{"formula": "chalcopyrite MgSnP2", "xc": "r²SCAN", "C11 [GPa]": 88.8, "C12 [GPa]": 48.7, "C13 [GPa]": 51.4, "C33 [GPa]": 85.5, "C44 [GPa]": 41.5, "C66 [GPa]": 37.7}